Simulation summary

With r2SCAN + spin-orbit coupling, we obtain for holes in GaSiTe3 in P-31m (remark: The undoped crystal's own electrons and holes change the coefficient by 10 μV/K or more up to 10¹⁸ per cm³ at 300 K, up to 10¹⁹ at 600 K and up to 10²⁰ at 900 K, and the second set's often at heavier doping and lower temperature too. Those values, of which some even have their sign reversed, hang on the gap, and on giving electrons and holes the same relaxation time. r2SCAN usually makes a gap too narrow. HSE06 gives these bands a gap of 0.42 eV) a highest power factor over relaxation time (with a coefficient of at least 100 microvolt per K, 300 K) of 4.7 ×10¹⁰ W/(m K² s). Calculations on hole-type charge carriers in tetragonal CuHg2BS4 in I-4, no. 82 with r2SCAN + spin-orbit coupling (remark: The undoped crystal's own electrons and holes change the coefficient by 10 μV/K or more up to 10¹⁹ per cm³ at 600 K and up to 10²⁰ at 900 K, and the second set's often at heavier doping and lower temperature too. Those values, of which some even have their sign reversed, hang on the gap, and on giving electrons and holes the same relaxation time. r2SCAN usually makes a gap too narrow. HSE06 gives these bands a gap of 1.27 eV) yield a highest power factor over relaxation time (300 K) of 25 ×10¹⁰ W/(m K² s), a highest power factor over relaxation time (600 K) of 54 ×10¹⁰ W/(m K² s) and a highest power factor over relaxation time (900 K) of 66 ×10¹⁰ W/(m K² s). Calculations on n-type carriers in monoclinic barium diselenide in C2/c, no. 15 with r2SCAN + spin-orbit coupling (remark: The undoped crystal's own electrons and holes change the coefficient by 10 μV/K or more up to 10¹⁸ per cm³ at 900 K, and the second set's often at heavier doping and lower temperature too. Those values hang on the gap, and on giving electrons and holes the same relaxation time. r2SCAN usually makes a gap too narrow. HSE06 gives these bands a gap of 1.58 eV) yield a highest power factor over relaxation time (300 K) of 86 ×10¹⁰ W/(m K² s), a highest power factor over relaxation time (600 K) of 140 ×10¹⁰ W/(m K² s) and a highest power factor over relaxation time (900 K) of 170 ×10¹⁰ W/(m K² s). With HSE06 + spin-orbit coupling, we obtain for electrons in Ga3AlSb4 in P-43m a highest power factor over relaxation time (300 K) of 12 ×10¹⁰ W/(m K² s), a highest power factor over relaxation time (600 K) of 43 ×10¹⁰ W/(m K² s) and a highest power factor over relaxation time (900 K) of 86 ×10¹⁰ W/(m K² s).